formula	symmetry	system	measured	functional	modulus of rigidity (G) [GPa]	elastic modulus [GPa]
NaTlTa2O6	R-3	-	-	r2SCAN	25.7	64
ReOs4Al3	Im-3m	-	-	r2SCAN	143	369
V2Mo3Zn8Al7	I4/mmm	-	-	r2SCAN	96	235
TiCuSi	Pnma	-	-	r2SCAN	84	215
TlVMo3S8	P6_3/mmc	-	-	r2SCAN+rVV10	27	67
CrIr3	P6_3/mmc	no spin	-	r2SCAN	196	499
pseudobrookite Sc2TiO5	-	-	-	r2SCAN	70	185
SrCaAu2Si2	P-6m2	-	-	r2SCAN	43	107
CsLiCo4As4	P4/mmm	-	-	r2SCAN	27.4	71.8
alpha-quartz GeO2	P3121	-	GeO2 (amorphous, vitreous): Young's modulus 43.3 GPa (298 K); GeO2 (rutile structure, P42/mnm): shear modulus 150.8 GPa (298 K, isotropic average)	PBE	26	63
Lu3MgN	Pm-3m	-	-	r2SCAN	57	141
Mn2IrAu2	I4/mmm	-	-	r2SCAN	60	159
K3Hg2In3O8	P-1	-	-	r2SCAN	27	70
LuPt	Pm-3m	-	-	r2SCAN	46	125
CsAlTi2O6	C2/c	-	-	r2SCAN+rVV10	38	100
EuAg5	P6/mmm	-	-	r2SCAN	25	69
Z-phase CrTaN	P4/nmm	-	-	PBE	174.1	437
HP-LaPtSn	-	-	-	r2SCAN	46.9	122
AlPO4	P2/c	-	AlPO4 (berlinite, P3121): shear modulus 33 GPa (298 K, isotropic average, constant electric field)	r2SCAN	189	463
AgPd3S4	Pm-3n	-	-	r2SCAN	17	50
PaPtSn	F-43m	-	-	r2SCAN	46	121
Na2CaCl4	Imma	-	-	r2SCAN	6.4	17
YZrRh2	Fm-3m	-	-	r2SCAN	26	74
ScCuGe	F-43m	-	-	r2SCAN	65	162
Ni2Au7Ga3	Pmmm	-	-	r2SCAN	29	82
SiN2	Pa-3	-	-	PBE	335	745
CaIr4Be2Zn2	I4/mmm	-	-	r2SCAN	62.5	165
LuPtIn	P-62m	no spin	-	r2SCAN	36	98
SrCaGa3Al	P3m1	-	-	r2SCAN	35	84
NbBeB	P6_3/mmc	-	-	PBE	210.3	482
Y2CdO2Cl4	P2_1/m	-	-	r2SCAN	17	42
Cr3AlC	Pm-3m	no spin	-	r2SCAN	116	300